Calculations on Zr2VWCo2Si4 (C222) with r²SCAN+rVV10 yield a density of states within about 0.4 eV of the Fermi level of 0.607 states/eV per atom, a spin polarisation near the Fermi level of 4.42 %, a largest spin moment on one atom of 1.410 μB and an energy of mixing from ZrWCoSi2 and ZrVCoSi2 in the I-4m2 structure of 5.047 meV/atom.
With HSE06, we obtain for La4RuIrAg2 (Pm) a density of states within about 0.4 eV of the Fermi level of 0.544 states/eV per atom.
Calculations on Hf3N (P6322) with HSE12s yield a density of states within about 0.4 eV of the Fermi level of 0.307 states/eV per atom.
With MS-B86bl, we obtain for Y2ZrScSn4 (Cm) a density of states within about 0.4 eV of the Fermi level of 0.497 states/eV per atom.
Calculations on Sc4HfTiCo6 (I4/mmm) with r²SCAN (remark: doubtful) yield a density of states within about 0.4 eV of the Fermi level of 0.385 states/eV per atom, a spin polarisation near the Fermi level of 41.66 % and a largest spin moment on one atom of 1.180 μB.
Calculations on Ni2AuZn (C2/m) with mBEEF yield a density of states within about 0.4 eV of the Fermi level of 0.623 states/eV per atom, a spin polarisation near the Fermi level of -60.30 % and a largest spin moment on one atom of 0.467 μB.
With r²SCAN, we obtain for Hf10PbSi (C2/m) (on the lattice of Ti10PbSi) a density of states within about 0.4 eV of the Fermi level of 0.772 states/eV per atom.
With LAK, we obtain for SrMgScPt2 (F222) a density of states within about 0.4 eV of the Fermi level of 0.484 states/eV per atom.
With PBEsol, we obtain for BaCdAu2Zn (F222) a density of states within about 0.4 eV of the Fermi level of 0.447 states/eV per atom and a highest zone-centre vibration of the computed cell of 146.9 cm⁻¹.
With r²SCAN, we obtain for Ge13C (I-4m2) (-2% biaxial strain in the (001) plane) a density of states within about 0.4 eV of the Fermi level of 0.070 states/eV per atom, an energy relative to the unstrained cell of 8.380 meV/atom and a mean in-plane stress, positive in tension of -3.268 GPa.
With r²SCAN, we obtain for ZrRu2In (Cmmm) a density of states within about 0.4 eV of the Fermi level of 0.626 states/eV per atom and a highest zone-centre vibration of the computed cell of 235.7 cm⁻¹.
Calculations on Sn7S2SeTe4 (R3m) (on the lattice of Ge7S2SeTe4) with r²SCAN yield a density of states within about 0.4 eV of the Fermi level of 0.172 states/eV per atom.
Calculations on LaSn2Sb (P4/mmm) with r²SCAN yield a density of states within about 0.4 eV of the Fermi level of 0.617 states/eV per atom.
With HSE03, we obtain for NaCl-type aluminium antimonide a density of states within about 0.4 eV of the Fermi level of 0.451 states/eV per atom and a highest zone-centre vibration of the computed cell of 210.2 cm⁻¹.
Calculations on Li3ScPd4 (Im-3m) with LDA yield a density of states within about 0.4 eV of the Fermi level of 0.255 states/eV per atom and an energy of mixing from ScPd and LiPd in the Pm-3m structure of -68.72 meV/atom.
Calculations on Ta3Se2 (I4/mmm) with HISS yield a density of states within about 0.4 eV of the Fermi level of 0.384 states/eV per atom.